Calculated properties

* hexagonal CaMgGe (space group P-62m, No. 189), uniaxial [0001] strain of +0.8%: r2SCAN+D3(BJ) strain energy 0.420 meV per atom, longitudinal stress in uniaxial tension (+) or compression (−) 0.810 GPa